When the reaction Nb-O + H2 → Nb-H + H-O of one molecule with one Nb-O bond in amorphous Nb2O5 (at one 1.86 Å bond picked as typical, with the attacked Nb bonded to 6 O, and the leaving O to 2 Nb at an angle of 145° to the bond, in the product) is calculated with r2SCAN+rVV10 (remark: a learned potential made the glass; other bonds change too; reducing the cations instead may be far more favourable; the attacked bond doesn't fully break), the distance of the departing oxygen atom from the attacked niobium atom is 2.19 Å, the interatomic distance from the attacked Nb center to the attacking H of the reacting molecule is 1.85 Å, the attacking hydrogen–transferred hydrogen separation is 2.26 Å and the O(leaving)–H(transferred) distance is 0.99 Å.